DFT results

Ti2Rh2ZnGa (space group C2/m) was studied in MACE-MPA-0 (machine-learned potential), where its lowest optical phonon at the zone centre (negative if imaginary) equals 41.89 cm⁻¹.